Computed values

[DFT (r2SCAN)] cubic Si in Fd-3m, silicon vacancy at the Frank partial dislocation bounding an extrinsic stacking fault, Burgers vector 1/3⟨111⟩, line along ⟨110⟩, fault plane (111), core structure: 5/7 ring, with every atom fourfold, one defect per 15.4 Å of line: distance of the lowest-energy site from the dislocation core centre, charge state 0 = 1.2 Å
[DFT (r2SCAN)] hexagonal SiC in P6_3mc, carbon vacancy in the carbon core of the 90° basal Shockley partial dislocation, 4H polytype, Burgers vector 1/3⟨1-100⟩, line along ⟨11-20⟩, glide plane (0001), core structure: glide set, with the double-period reconstruction, one defect per 12.3 Å of line: distance of the lowest-energy site from the dislocation core centre, charge state 0 = 0.6 Å, excess Voronoi volume, in the undecorated dislocation core, of the lowest-energy site for defect charge 0 = -5.6 %